DFT results

Task: estimate the rev-vdW-DF2 result for the reaction SiCl* → Cl* + Si* on Si-terminated CoSi2(111) (remark: this method missed its lab check).
Answer: activation energy from the adsorbed reactant 0.64 eV

Task: estimate the r2SCAN+rVV10//rev-vdW-DF2 result for the loss of one H atom from adsorbed CHCHCHCHCHCH to the Rh(111) surface, leaving CHCHCHCHCHC* and H* (remark: the same calculation in rev-vdW-DF2 missed its lab check; the slab's lower magnetic state isn't used).
Answer: activation energy from the adsorbed reactant 0.33 eV

Q: What does r2SCAN+rVV10//rev-vdW-DF2 give for the reaction Al(CH3CH(CH2)CH3)(Cp)* → Al(Cp)* + CH3CH(CH2)CH3* on Al-terminated θ-CuAl2(001) (remark: the same calculation in rev-vdW-DF2 missed its lab check; a bond is so stretched that an adsorbate may be little more than its pieces; the path may not begin at the reactant's pose)?
A: The activation energy from the adsorbed reactant is 0.50 eV.

Q: What does r2SCAN+rVV10//rev-vdW-DF2 give for the reaction Ti(CH3NCH2)(N(CH3)2)2(Cp)* → Ti(N(CH3)2)2(Cp)* + CH3NCH2* on Al-terminated Al3Ti(110) (remark: the same calculation in rev-vdW-DF2 missed its lab check; may include the slab's own magnetism)?
A: The activation energy from the adsorbed reactant is 0.43 eV.

Q: What does r2SCAN+rVV10//rev-vdW-DF2 give for cyclo[C(CH2CH3)CH2CH2CH2CH]* + * → cyclo[C(CH2CH3)CH2CH2CHCH]* + H* over Ru(0001) (remark: the same calculation in rev-vdW-DF2 missed its lab check)?
A: The activation energy from the adsorbed reactant is 0.23 eV and the transition-state energy relative to the gas-phase reactant is -1.72 eV.

Q: What does r2SCAN+rVV10//rev-vdW-DF2 give for scission of CH3CH(CH3)NC(CH3)NC(CH2)CH3* into CH3C(CH2)NC(CH3)NC(CH3)CH3* and H* on the (100) face of the δ phase of Ni2Si terminated by Ni (axes b < a < c) (remark: the same calculation in rev-vdW-DF2 missed its lab check)?
A: The activation energy from the adsorbed reactant is 0.94 eV.

Task: estimate the r2SCAN+rVV10//rev-vdW-DF2 result for CHC(O)CHC* → CCHCO* + CH* on Mo(110) (remark: the same calculation in rev-vdW-DF2 missed its lab check).
Answer: activation energy from the adsorbed reactant 0.67 eV

Q: What does rev-vdW-DF2 give for the reaction cyclo[CH(SiI2)CHCHCHCH]* → (Cp)* + SiI2* on Ni/Si-terminated NiSi(111) (remark: this method missed its lab check)?
A: The activation energy from the adsorbed reactant is 0.57 eV.

Q: What does rev-vdW-DF2 give for the reaction C2H6* → C2H5* + H* on Mo/N-terminated β-Mo2N(001) (remark: this method missed its lab check)?
A: The activation energy from the adsorbed reactant is 0.68 eV and the transition-state energy relative to the gas-phase reactant is 0.34 eV.

Q: What does rev-vdW-DF2 give for the dissociation of adsorbed RuO(OH) into adsorbed RuO and OH on the Al-terminated RuAl(100) surface (remark: this method missed its lab check)?
A: The activation energy from the adsorbed reactant is 0.55 eV.

Q: What does RPBE//rev-vdW-DF2 give for the reaction AlH3(N(CH3)3)* → AlH2(N(CH3)3)* + H* on Al/Ni-terminated NiAl(110) precovered with 8.5 CO per nm² (A = 0.94 nm²) (remark: the saddle has no imaginary mode on a rigid slab; the layer rearranges into a higher form than its reference, and a lower one may exist; the reactant is unbound in this method, so this means little)?
A: The activation energy from the adsorbed reactant is 0.37 eV.

Task: estimate the RPBE//rev-vdW-DF2 result for the reaction Si(CH3)(N(C(CH3)(NCH(CH3)2))(CH(CH3)2))* → iPr-amd* + SiCH3* on Cu(111) (iPr-amd: N,N'-diisopropylacetamidinate).
Answer: activation energy from the adsorbed reactant 0.73 eV